r2SCAN gives an yttrium-on-zirconium substitution complexed with a fluorine interstitial (Y_Zr–F_i) in monoclinic zirconium(IV) oxide (P21/c, #14) (minimum-energy configuration at every charge state) (remark: not checked against measurements) a lowest eigenvalue of the elastic dipole tensor in charge state -2, with the Fermi level at the VBM (positive for lattice expansion) of 8.4 eV, a middle eigenvalue of the elastic dipole tensor, charge state -2, EF at the valence band maximum (positive for lattice expansion) of 10.5 eV and a maximum eigenvalue of the elastic dipole tensor Pij for q = -2 and EF = E_VBM (positive = expansive) of 16.6 eV.
collision-limit rate theory on CCSD(T)//ωB97X-D3(BJ) predicts that the gas-phase ligand exchange ZrH2Cl2 + AlH3 → ZrH3Cl + AlH2Cl (remark: not checked against measurements; no saddle was found, and the real rate may be far lower; the pair may be trapped as a complex) has an upper bound on log10 k_HPL at 100 °C (k in cm³/molecule/s) of -17.4, an upper bound on log10 k_HPL at 200 °C (k in cm³/molecule/s) of -15.5, an upper bound on log10 k_HPL at 300 °C (k in cm³/molecule/s) of -14.3 and an upper bound on log10 k_HPL at 400 °C (k in cm³/molecule/s) of -13.4.
HSE06//r2SCAN+rVV10 gives a single Zn atom adsorbed on 4H-SiC(0001) whose top-layer Si atoms each carry one H (remark: the same calculation in r2SCAN+rVV10 missed its lab check on barriers; a barrier under about 0.01 eV isn't resolved) an activation energy for adatom hopping along the easiest direction of 0.003 eV.
HSE06 predicts that Sc on Ga's site next to interstitial N in wurtzite GaN (P63mc) (net spin 1 μB at charge +2 and 2 μB at charge +1) has a (2+/+) thermodynamic transition level above the valence band edge of 0.52 eV and a (2+/+) thermodynamic transition level below the conduction band edge of 2.70 eV.
LAK on r2SCAN geometries predicts that a Ga atom (bonded to 4 O; to 5 O without the defect; 2.76 Å from the defect) at an O vacancy holding two H (charge +2; as one H on metal and a hydroxyl; the missing O was bonded to 1 In, 1 Ga and 1 Zn; nearest metals Zn at 1.9 Å, Ga at 1.9 Å, In at 2.3 Å, Ga at 3.3 Å and In at 3.7 Å) in amorphous InGaZnO_x (In/Ga/Zn molar ratio 3/2/1) (remark: such values missed their lab check; a learned potential made the glass; the sign means little, as η is near 1) has a NQCC C_Q for Ga-71 of -13.4 MHz.
r2SCAN on HSE06 geometries gives Cr on Sn's site in rutile SnO2 (P42/mnm) (charge -1, spin 3/2, about D2h symmetry, nucleus: Cr with 6 O at 2.02 to 2.03 Å, part of the defect and with the most spin) (remark: transition-metal guests' couplings missed their lab check; the orbital term is left out, and may be large; in a test radical the isotropic part was over 25% off the all-electron value) an isotropic ⁵³Cr hyperfine coupling constant of 29.1 MHz and a chromium-53 anisotropic hyperfine coupling T (A∥ = a_iso + 2T) of 0.91 MHz.
ωB97X-D3(BJ) predicts that a reaction intermediate along the gas-phase insertion pathway from WO2Cl2 and GeH2 to WO2(GeH2Cl)Cl (singlet state, old and new bonds both present) has an entropy with respect to the infinitely separated reactants (298 K, 1 bar) of -157.1 J/(mol K) and a Hirshfeld partial charge summed over the first reactant's atoms of -0.22 e.
HSE06 gives a substitutional platinum impurity complexed with a substitutional zinc impurity (Pt_Si–Zn_Si) in c-elemental silicon (charge -1, spin 1/2, about Cs symmetry, nucleus: Si with 1 Pt at 2.32 Å and 3 Si at 2.35 to 2.39 Å, 2.32 Å from the atom with the most spin, mean of 2 alike) (remark: sensitive to the k-mesh; rough, as it's sensitive to the k-mesh; the isotropic part lacks core polarization) a ²⁹Si isotropic hyperfine coupling constant of -24.0 MHz and a ²⁹Si anisotropic hyperfine parameter b (with A∥ = a + 2b) of -5.39 MHz.
rev-vdW-DF2 gives Ir(MeCp)(cod) adsorbed on Ir(211) precovered with 7.7 CO per nm² (1.82 nm² cell, cod: 1,5-cyclooctadiene) a q_Bader(ads) of 0.52 e, a change in work function due to adsorption of -1.57 eV and a largest harmonic frequency of the adsorbed species of 3159 cm⁻¹.
HSE06 on r2SCAN geometries gives an O vacancy holding one H (charge 0; as H on metal; the missing O was bonded to 4 Zn; nearest metals Zn at 1.8 Å, Zn at 1.9 Å, Zn at 2.1 Å, Zn at 2.4 Å and Zn at 3.6 Å) in amorphous Ga-Zn-O with Ga:Zn = 1:5 (remark: not checked against measurements; a learned potential made the glass; this form is never the stable one in HSE06) an rms width of the whole ESR spectrum from In, Ga and H hyperfine coupling of 1.5 mT, an overall ESR hyperfine broadening from In, Ga and H nuclei (standard deviation σ, single dominant nucleus excluded) of 1.0 mT and an effective fraction of the ~150-atom cell over which the spin is delocalised (participation ratio) of 0.050.
r2SCAN predicts that an unsupported (01-11) film with a thickness of 0.47 nm, made of tantalum heminitride (P-3m1, #164) (6 atomic layers, Ta termination top and bottom, bulk-truncated d12(Ta–N) = 0.18 Å) has a g(EF), electronic density of states per atom at the Fermi level of 0.632 states/(eV atom).
PBEsol gives the polar Pca2₁ phase of Hf0.5Zr0.5O2 with 3.12 cat.% Zn and compensating vacancies on 1.56% of O sites (ε = 0% (biaxial), (111) film, Zr16Hf15ZnO63 SQS supercell, uniform P reversal, oxygen moving across the cation planes via a Pbcm structure) (remark: the same calculation in r2SCAN+rVV10 missed its lab check; real films switch at far lower fields) a theoretical intrinsic coercivity from the steepest slope of the polarization-reversal path, forward of 16.4 MV/cm and a backward intrinsic coercive field (maximum-slope estimate from the switching path) of 15.8 MV/cm.
RPBE predicts that In diffusion within the Σ5 symmetric tilt grain boundary with (210) boundary plane and [001] tilt axis in fcc Rh (remark: the same calculation in r2SCAN missed its lab check) has a ΔE_sub of In relative to the most stable In state there of 0.00 eV, an energy of the In–vacancy complex on Rh sites above the most stable In configuration there of 0.37 eV and a ΔE_int for In (interstitial or interstitialcy, relative to the most stable In state there) of 1.02 eV.
RPBE//rev-vdW-DF2 gives the reaction NiCp(NO)* → Ni(NO)* + (Cp)* on Ni-terminated δ-Ni2Si(100) (axes b < a < c) precovered with 13.4 Si per nm² (in-plane cell area 1.05 nm²) (remark: the barrier may be too high, as the path starts above the reactants' lowest state; the surface itself rearranges; DFT didn't follow the whole path) a transition-state energy referenced to the vapor-phase reactant of 0.08 eV.
r2SCAN+rVV10 predicts that the reaction Si-O + H2 → Si-H + H-O of one molecule with one Si-O bond in amorphous Al2SiO5 (at one 1.62 Å bond picked as typical, with the attacked Si bonded to 5 O, and the leaving O to 1 Si and 2 Al at angles of 93° and 132° to the bond) (remark: a learned potential made the glass; other bonds change too; the attacked bond doesn't fully break) has a ZPE correction to the reaction energy (from the gas-phase molecule and pristine glass) of 0.29 eV.
a mean-field microkinetic model on rev-vdW-DF2 (worse than guessing on published processes) gives thermal ALD of TiSi2 on Si-terminated C49-TiSi2(021) (axes a < c < b) from Ti(CH3)2Cp2, then SiCl4, then H2 (doses: 10 Pa for 2 s then 100 Pa for 10 s then 100 Pa for 10 s, with 5 s purges) (remark: this model missed its lab check; the model has no sink for the precursor's carbon, so any that stays limits growth; no growth of TiSi2, with solid TiC favoured; that may be false, as this functional puts deposition too far uphill) a net Si atom uptake per ALD cycle at 100 °C of 0.00 atoms/nm², a net Ti atom uptake per ALD cycle at 100 °C of 0.00 atoms/nm², a net Si atom uptake per ALD cycle at 200 °C of 0.00 atoms/nm², a net Ti atom uptake per ALD cycle at 200 °C of 0.00 atoms/nm², a net Si atom uptake per ALD cycle at 300 °C of 0.00 atoms/nm² and a net Ti atom uptake per ALD cycle at 300 °C of 0.00 atoms/nm².
LDA predicts that hexagonal Al0.75Sc0.25N (layered, basal planes fixed flat) with site occupancies of 8.33% Si (cation) and 8.33% C (anion) (0 GPa, Al32Sc12Si4C4N44 quasirandom supercell, single configuration) (remark: not checked against measurements) has an a-axis lattice constant of 3.362 angstrom and a c-axis lattice constant of 4.242 angstrom.
LAK on r2SCAN geometries gives a Zn atom (bonded to 3 O; to 4 O without the defect; 1.47 Å from the defect) at an O vacancy (charge 0; the missing O was bonded to 2 In and 2 Zn; nearest metals Zn at 1.5 Å, In at 1.9 Å, In at 2.0 Å, Zn at 2.9 Å and Zn at 3.5 Å) in amorphous In-Ga-Zn oxide (In:Ga:Zn = 5:1:3) (remark: such values missed their lab check; a learned potential made the glass; the structure isn't a minimum in HSE06) a ⁶⁷Zn quadrupolar coupling constant C_Q of -14.9 MHz.
PBEsol predicts that P diffusing along the (11-23)[1-100] STGB of hcp Ru (remark: the same calculation in r2SCAN missed its lab check) has a ΔE_sub of P relative to the most stable P state there of 0.00 eV, an energy of the P–vacancy complex on Ru sites above the most stable P configuration there of 1.22 eV and a ΔE_int for P (interstitial or interstitialcy, relative to the most stable P state there) of 0.14 eV.
RPBE on r2SCAN+rVV10 geometries predicts that Cd/1H-MoTe2 monolayer with one upper-face Te monovacancy (one Cd atom, no substrate) (remark: the same calculation in r2SCAN+rVV10 missed its lab check) has an E_bind at the most favourable binding site, free-atom reference, positive when bound of 0.23 eV, an energy at the top of the pass-through barrier, relative to the atom far from the sheet of 2.93 eV, a most favorable site energy, adatom on the perfect sheet as reference of -0.37 eV and an energy of the penetration transition state referenced to the adatom on the pristine sheet of 2.79 eV.
r2SCAN gives a carbon-on-oxygen substitution complexed with a copper interstitial (C_O–Cu_i) in monoclinic hafnium(IV) oxide (charge -1, on the O site with 4 Hf at 2.14 to 2.25 Å, atom: Hf with 6 O at 2.10 to 2.38 Å, 1 C at 2.16 Å and 1 Cu at 2.57 Å, 2.2 Å from the defect) a ground-state partial charge on hafnium from Bader analysis of 2.49 e and a change in Hf Bader charge relative to the perfect crystal of -0.17 e.
r2SCAN predicts that a beryllium-on-gallium substitution complexed with a lithium interstitial (Be_Ga–Li_i) in cubic gallium monoarsenide (defect charge of 0) (remark: such values missed their lab check, which had only other elements; one k-point can split like atoms by about 0.3 eV) has a Ga 2p binding-energy shift from the defect-free crystal in the initial-state approximation (average of 3 atoms 3.2 Å from the defect center) of 0.16 eV, a Ga 2p binding energy shift relative to defect-free bulk in the initial-state approximation (single atom 4.1 Å from the defect centre) of -0.01 eV and a Ga 2p binding-energy shift from the defect-free crystal in the initial-state approximation (average of 3 atoms 4.9 Å from the defect center) of -0.07 eV.
r2SCAN+rVV10 predicts that the reaction NH3(g) + Cl* → NH2* + HCl(g) (exchange with a surface group; the molecule's H atom bonds to the surface group's Cl atom, and the rest of the molecule stays on the surface) at a surface Al atom on otherwise clean AlN(11-20) (a neighbouring N bears H, 1.07 nm² cell) has a change in outward dipole moment per cell from the pre-reaction to the post-reaction surface (any gaseous product removed) of 0.36 e Å.
ωB97M-V/SMD//B3LYP-D4 with no outer waters gives the aqueous conversion of [Fe(C3H4N2)2(OH)(H2O)3]²⁺ (octahedral, sextet, ligand bound by 2 ring N, protonated at ring N ×2) to [Fe(C3H4N2)2(OH)(H2O)2]²⁺ (trigonal bipyramidal, sextet, ligand bound by 2 ring N, protonated at ring N ×2) (balanced by liquid water; ligand, in any protonation state: imidazole) (remark: not checked against measurements) a Gibbs energy change under standard-state conditions at 25 °C of 17.3 kJ mol⁻¹.
HSE06 (relaxed in HSE06) + transition-state theory with r2SCAN prefactors predicts that hydrogen interstitial defect in a-In-Hf-O, In/Hf = 5/1 (structure 4, 155 atoms per cell) (remark: a learned potential made the glass; the activation energy is too high, to judge by measurements on In-Ga-Zn oxides) has a log10 of the effective defect diffusivity in cm²/s at 100 °C, Fermi level at the conduction band minimum, including trapping at charge -1 of -18.6, a log10 of the effective defect diffusivity in cm²/s at 200 °C, Fermi level at the conduction band minimum, including trapping at charge -1 of -14.9, a log10 of the effective defect diffusivity in cm²/s at 300 °C, Fermi level at the conduction band minimum, including trapping at charge -1 of -12.5 and a log10 of the effective defect diffusivity in cm²/s at 400 °C, Fermi level at the conduction band minimum, including trapping at charge -1 of -10.8.
r2SCAN predicts that a lead-on-gallium substitution (Pb_Ga) in IGZO (R3m, #160) (ordered structure, +1 charge state) has a Pb displacement from the ideal lattice site of 0.03 angstrom.
r2SCAN on r2SCAN+rVV10 geometries gives a surface O atom (bonded to 2 Ti, and to Ti of the adsorbate; 0.1 Å above the adsorbate-free surface's top heavy atom) beside the adsorbed product of the step Ti(OiPr)4 → Ti(OiPr)3* + OiPr* on bare anatase TiO2(101) (coverage 0.86 per nm²) (remark: the product may have lower forms) an initial-state Bader charge of O (no core hole) of -1.18 e and a Bader charge on O in the core-hole state, including the charge of the hole of -0.76 e.
r2SCAN+rVV10 gives a normal C-C bond near the interface between SiO2 and the polar faces of 4H-SiC (model 4) (1.1 Å into the 4H-SiC from interface 1, the Si face, (0001), of 4H-SiC against SiO2, total charge 0, reaction: C-C + H2S → C-SH + H-C) (remark: one path at one site in one model; an end point may not be fully relaxed; the path dips below its end; not checked against measurements) a ΔEFS vs. neutral site + H2S(g) of 2.46 eV.
binary-encounter-Bethe (BEB) theory on Hartree-Fock orbitals with an ωB97M-V threshold gives gaseous IrCp(CO)(NCMe) (name: (acetonitrile)(carbonyl)(cyclopentadienyl)iridium) (remark: not checked against measurements) a rate coefficient for ionization by electron impact (Maxwell–Boltzmann distribution, k_BT_e = 2 eV) of 9.8e-16 m³/s, a rate coefficient for ionization by electron impact (Maxwell–Boltzmann distribution, k_BT_e = 3 eV) of 6.1e-15 m³/s, a rate coefficient for ionization by electron impact (Maxwell–Boltzmann distribution, k_BT_e = 5 eV) of 3.4e-14 m³/s and a rate coefficient for ionization by electron impact (Maxwell–Boltzmann distribution, k_BT_e = 10 eV) of 1.7e-13 m³/s.
HISS predicts that a silicon-on-hafnium substitution complexed with a vacant oxygen site (Si_Hf–Va_O) in ordered Hf0.5Zr0.5O2 (Pc, #7) (2Hf+1Zr-coordinated O site (mean 2.11 Å), net spin polarization 0 μB in the +2 charge state and 1 μB in the +1 charge state) (remark: one charge is never the lowest (negative U); the host also self-traps holes; such values missed their lab check) has a full width at half maximum of the emission band at 0 K for hole capture at charge +1 of 0.52 eV.
PBEsol gives the band of the O-H stretch of weakly hydrogen-bonded OH bonded to Si (the lower in wavenumber of 2 such; one mode per cell) at the reacting site after the step Hf-O-H* + AlMe3 → Hf-O-AlMe2* + CH4 (earlier: HfCl4 binds at O-H and loses Cl as HCl, then H2O replaces the grafted group's Cl with OH, releasing HCl (three times)) on α-cristobalite SiO2(101) with 4.9 single silanols per nm² (1.6 nm² cell) (remark: the product may have lower forms) an average length of the bonds undergoing the stretching vibration of 0.983 angstrom.
r2SCAN predicts that HfN (Fm-3m) (in tension along [111], other stresses relaxed) has a small-strain Young's modulus of 347 GPa.